BEEF-vdW on rev-vdW-DF2 geometries run on bare (110) surface of NiAl, ordered monolayer of the amine C6H7N (R-NH2 → RNH2*, R = phenyl), 3.46 molecules per nm², 2 per cell (remark: not checked against measurements) finished: reaction energy per molecule relative to the uncoated surface and gas-phase molecules (negative = favorable) = -0.68 eV, Φ_bare = 4.91 eV
BEEF-vdW on rev-vdW-DF2 geometries run on bare (100) surface of MgO, ordered monolayer of the phosphonic acid C4H11O3P (R-PO(OH)2 → RPO3H* + H*, R = butyl, H* on a surface anion), 3.79 molecules per nm², 1 per cell (remark: not checked against measurements) finished: reaction energy per molecule relative to the uncoated surface and gas-phase molecules (negative = favorable) = -1.94 eV
r²SCAN+rVV10 on rev-vdW-DF2 geometries run on (111) face of bare nickel, ordered monolayer of the amine C6H7N (R-NH2 → RNH2*, R = phenyl), 3.21 molecules per nm², 1 per cell (remark: not checked against measurements) finished: reaction energy per molecule relative to the uncoated surface and gas-phase molecules (negative = favorable) = -1.29 eV, Φ_bare = 5.01 eV
r²SCAN+rVV10 on rev-vdW-DF2 geometries run on (111) face of bare palladium, ordered monolayer of the phosphonic acid C4H11O3P (R-PO(OH)2 → RPO3H* + ½ H2, R = butyl), 4.36 molecules per nm², 2 per cell (remark: not checked against measurements; r2SCAN+rVV10's magnetism here may be an artefact) finished: reaction energy per molecule relative to the uncoated surface and gas-phase molecules (negative = favorable) = -1.44 eV, Φ_bare = 5.34 eV
optB88-vdW on rev-vdW-DF2 geometries run on 4H-SiC(0001):OH, with a 1:1 ratio of OH to top-layer Si atoms, ordered monolayer of the silanetriol C6H8O3Si (O-H* + R-Si(OH)3 → O-Si(OH)2R* + H2O, R = phenyl), 3.49 molecules per nm², 2 per cell (remark: not checked against measurements; on the hexagonally stacked one of this polytype's two terraces; the silanes aren't cross-linked) finished: reaction energy per molecule relative to the uncoated surface and gas-phase molecules (negative = favorable) = -0.81 eV
optB88-vdW on rev-vdW-DF2 geometries run on bare tetragonal SrTiO3(001), TiO2-ended, ordered monolayer of the thiol C8H18S (R-SH → RS* + H*, R = octyl, H* on a surface anion), 3.3 molecules per nm², 1 per cell (remark: not checked against measurements) finished: reaction energy per molecule relative to the uncoated surface and gas-phase molecules (negative = favorable) = -1.93 eV
rev-vdW-DF2 run on bare Al(111), ordered monolayer of the sulfonic acid C18H38O3S (R-SO3H → RSO3* + ½ H2, R = octadecyl), 4.15 molecules per nm², 2 per cell (remark: not checked against measurements; a thicker slab binds a little more weakly) finished: reaction energy per molecule relative to the uncoated surface and gas-phase molecules (negative = favorable) = -3.54 eV, SAM formation energy per area vs the unfunctionalized surface and gas-phase precursor (favorable when negative) = -14.7 eV/nm²
r²SCAN+rVV10 on rev-vdW-DF2 geometries run on bare (10-10) surface of GaN, ordered monolayer of the amine C10H6F17N (R-NH2 → RNH2*, R = 1H,1H,2H,2H-perfluorodecyl), 3.04 molecules per nm², 1 per cell (remark: not checked against measurements; protons moved, so the layer isn't quite the equation's product) finished: reaction energy per molecule relative to the uncoated surface and gas-phase molecules (negative = favorable) = -3.08 eV
r²SCAN+rVV10 on rev-vdW-DF2 geometries run on (111) face of bare silver, ordered monolayer of the phosphonic acid C6H7O3P (R-PO(OH)2 → RPO3H* + ½ H2, R = phenyl), 3.97 molecules per nm², 2 per cell (remark: not checked against measurements) finished: reaction energy per molecule relative to the uncoated surface and gas-phase molecules (negative = favorable) = -1.71 eV, Φ_bare = 4.55 eV
r²SCAN+rVV10 on rev-vdW-DF2 geometries run on bare α-Al2O3(0001) slab, ordered monolayer of the phosphonic acid C7H9O3P (R-PO(OH)2 → RPO3H* + H*, R = benzyl, H* on a surface anion), 2.56 molecules per nm², 1 per cell (remark: not checked against measurements; protons moved, so the layer isn't quite the equation's product; includes a rearrangement of the surface) finished: reaction energy per molecule relative to the uncoated surface and gas-phase molecules (negative = favorable) = -5.01 eV
BEEF-vdW on rev-vdW-DF2 geometries run on clean wurtzite ZnO(10-10), ordered monolayer of the carboxylic acid C9H18O2 (R-COOH → RCOO* + H*, R = octyl, H* on a surface anion), 3.98 molecules per nm², 2 per cell (remark: not checked against measurements) finished: reaction energy per molecule relative to the uncoated surface and gas-phase molecules (negative = favorable) = -2.43 eV
optB88-vdW on rev-vdW-DF2 geometries run on (110) face of bare tungsten, ordered monolayer of the sulfonic acid C18H38O3S (R-SO3H → RSO3* + ½ H2, R = octadecyl), 4.72 molecules per nm², 1 per cell (remark: not checked against measurements) finished: reaction energy per molecule relative to the uncoated surface and gas-phase molecules (negative = favorable) = -4.69 eV
r²SCAN+rVV10 on rev-vdW-DF2 geometries run on H-passivated Si(110) surface with one H per top-layer Si, ordered monolayer of the alkyne C14H26 (Si-H* + R-C≡CH → Si-CH=CHR*, R = dodecyl), 4.79 molecules per nm², 2 per cell (remark: not checked against measurements) finished: reaction energy per molecule relative to the uncoated surface and gas-phase molecules (negative = favorable) = -3.02 eV
r²SCAN+rVV10 on rev-vdW-DF2 geometries run on bare (10-10) surface of AlN, ordered monolayer of the sulfonic acid C12H26O3S (R-SO3H → RSO3* + H*, R = dodecyl, H* on a surface anion), 2.59 molecules per nm², 2 per cell (remark: not checked against measurements) finished: reaction energy per molecule relative to the uncoated surface and gas-phase molecules (negative = favorable) = -6.09 eV
optB88-vdW on rev-vdW-DF2 geometries run on (111) face of bare gold, ordered monolayer of the carboxylic acid C12H24O2 (R-COOH → RCOO* + ½ H2, R = undecyl), 3.92 molecules per nm², 2 per cell (remark: not checked against measurements; without the herringbone reconstruction) finished: reaction energy per molecule relative to the uncoated surface and gas-phase molecules (negative = favorable) = -0.98 eV
rev-vdW-DF2 run on (110) face of bare tantalum, ordered monolayer of the carboxylic acid C12H24O3 (R-COOH → RCOO* + ½ H2, R = 11-hydroxyundecyl), 4.35 molecules per nm², 1 per cell (remark: not checked against measurements; a carboxylate has bent over, and binds through its carbon too) finished: reaction energy per molecule relative to the uncoated surface and gas-phase molecules (negative = favorable) = -4.24 eV, SAM formation energy per area vs the unfunctionalized surface and gas-phase precursor (favorable when negative) = -18.4 eV/nm²
r²SCAN+rVV10 on rev-vdW-DF2 geometries run on bare (100) surface of TiN, ordered monolayer of the carboxylic acid C12H22O2 (R-COOH → RCOO* + ½ H2, R = undec-10-enyl), 4.48 molecules per nm², 2 per cell (remark: not checked against measurements) finished: reaction energy per molecule relative to the uncoated surface and gas-phase molecules (negative = favorable) = -3.40 eV, Φ_bare = 2.78 eV
BEEF-vdW on rev-vdW-DF2 geometries run on (0001) face of bare cobalt, ordered monolayer of the carboxylic acid C12H25NO2 (R-COOH → RCOO* + ½ H2, R = 11-aminoundecyl), 5.44 molecules per nm², 2 per cell (remark: not checked against measurements) finished: reaction energy per molecule relative to the uncoated surface and gas-phase molecules (negative = favorable) = -1.37 eV, Φ_bare = 5.14 eV
BEEF-vdW on rev-vdW-DF2 geometries run on clean monoclinic ZrO2(-111), ordered monolayer of the carboxylic acid C12H22O2 (R-COOH → RCOO* + H*, R = undec-10-enyl, H* on a surface anion), 2.25 molecules per nm², 1 per cell (remark: not checked against measurements) finished: reaction energy per molecule relative to the uncoated surface and gas-phase molecules (negative = favorable) = -2.56 eV
r²SCAN+rVV10 on rev-vdW-DF2 geometries run on bare Pt(111), ordered monolayer of the phosphonic acid C6H7O3P (R-PO(OH)2 → RPO3* + H2, R = phenyl), 5 molecules per nm², 2 per cell (remark: not checked against measurements) finished: reaction energy per molecule relative to the uncoated surface and gas-phase molecules (negative = favorable) = -0.47 eV, Φ_bare = 5.83 eV
optB88-vdW on rev-vdW-DF2 geometries run on bare Ru(0001), ordered monolayer of the phosphonic acid C18H39O3P (R-PO(OH)2 → RPO3* + H2, R = octadecyl), 3.17 molecules per nm², 1 per cell (remark: not checked against measurements) finished: reaction energy per molecule relative to the uncoated surface and gas-phase molecules (negative = favorable) = -3.94 eV
optB88-vdW on rev-vdW-DF2 geometries run on bare Nb(110), ordered monolayer of the carboxylic acid C19H38O2 (R-COOH → RCOO* + ½ H2, R = octadecyl), 5.21 molecules per nm², 2 per cell (remark: not checked against measurements; a carboxylate has bent over, and binds through its carbon too) finished: reaction energy per molecule relative to the uncoated surface and gas-phase molecules (negative = favorable) = -5.06 eV
rev-vdW-DF2 run on (0001) plane of low quartz (α-SiO2) with a silanol number of 9.7 OH/nm² (all geminal), ordered monolayer of the aminosilane C10H16F9NSi (O-H* + R-SiMe2(NMe2) → O-SiMe2R* + HNMe2, R = 1H,1H,2H,2H-perfluorohexyl), 1.95 molecules per nm², 2 per cell (remark: not checked against measurements) finished: reaction energy per molecule relative to the uncoated surface and gas-phase molecules (negative = favorable) = -0.86 eV, SAM formation energy per area vs the unfunctionalized surface and gas-phase precursor (favorable when negative) = -1.7 eV/nm²
optB88-vdW on rev-vdW-DF2 geometries run on bare WC(0001), ending in W, ordered monolayer of the thiol C12H26S (R-SH → RS* + ½ H2, R = dodecyl), 4.55 molecules per nm², 1 per cell (remark: not checked against measurements) finished: reaction energy per molecule relative to the uncoated surface and gas-phase molecules (negative = favorable) = -3.76 eV
BEEF-vdW on rev-vdW-DF2 geometries run on bare (100) surface of ZrN, ordered monolayer of the phosphonic acid C6H7O3P (R-PO(OH)2 → RPO3H* + ½ H2, R = phenyl), 4.77 molecules per nm², 2 per cell (remark: not checked against measurements) finished: reaction energy per molecule relative to the uncoated surface and gas-phase molecules (negative = favorable) = -3.53 eV, Φ_bare = 2.72 eV
r²SCAN+rVV10 on rev-vdW-DF2 geometries run on uncovered (0001) surface of the hexagonal phase of La2O3, ordered monolayer of the sulfonic acid C8H18O3S (R-SO3H → RSO3* + H*, R = octyl, H* on a surface anion), 2.99 molecules per nm², 2 per cell (remark: not checked against measurements; includes a rearrangement of the surface) finished: reaction energy per molecule relative to the uncoated surface and gas-phase molecules (negative = favorable) = -3.44 eV
BEEF-vdW on rev-vdW-DF2 geometries run on (111) face of bare iridium, ordered monolayer of the thiol C6H6S (R-SH → RS* + ½ H2, R = phenyl), 3.93 molecules per nm², 2 per cell (remark: not checked against measurements; a thicker slab probably binds a little more strongly) finished: reaction energy per molecule relative to the uncoated surface and gas-phase molecules (negative = favorable) = -1.40 eV
BEEF-vdW on rev-vdW-DF2 geometries run on (100) face of bare copper, ordered monolayer of the thiol C11H22S (R-SH → RS* + ½ H2, R = undec-10-enyl), 4.51 molecules per nm², 2 per cell (remark: not checked against measurements; without the metal adatoms that real thiolates bind) finished: reaction energy per molecule relative to the uncoated surface and gas-phase molecules (negative = favorable) = -1.73 eV
optB88-vdW on rev-vdW-DF2 geometries run on bare monoclinic HfO2(001), ordered monolayer of the carboxylic acid C7HF5O2 (R-COOH → RCOO* + H*, R = pentafluorophenyl, H* on a surface anion), 2.53 molecules per nm², 2 per cell (remark: not checked against measurements; the surface may rebuild to a lower form; includes a rearrangement of the surface) finished: reaction energy per molecule relative to the uncoated surface and gas-phase molecules (negative = favorable) = -3.29 eV
BEEF-vdW on rev-vdW-DF2 geometries run on bare (110) surface of RuAl, ordered monolayer of the sulfonic acid C4H10O3S (R-SO3H → RSO3* + ½ H2, R = butyl), 3.19 molecules per nm², 2 per cell (remark: not checked against measurements; r2SCAN+rVV10's magnetism here may be an artefact) finished: reaction energy per molecule relative to the uncoated surface and gas-phase molecules (negative = favorable) = -1.44 eV, Φ_bare = 4.91 eV
r²SCAN+rVV10 on rev-vdW-DF2 geometries run on clean rutile SnO2 (110) surface, ordered monolayer of the carboxylic acid C12H25NO2 (R-COOH → RCOO* + H*, R = 11-aminoundecyl, H* on a surface anion), 2.33 molecules per nm², 1 per cell (remark: not checked against measurements; sensitive to the slab's thickness) finished: reaction energy per molecule relative to the uncoated surface and gas-phase molecules (negative = favorable) = -3.81 eV
BEEF-vdW on rev-vdW-DF2 geometries run on (0001) face of bare titanium, ordered monolayer of the thiol C10H5F17S (R-SH → RS* + ½ H2, R = 1H,1H,2H,2H-perfluorodecyl), 3.37 molecules per nm², 1 per cell (remark: not checked against measurements; r2SCAN+rVV10's magnetism here may be an artefact; without spin, though the layer may be magnetic) finished: reaction energy per molecule relative to the uncoated surface and gas-phase molecules (negative = favorable) = -3.13 eV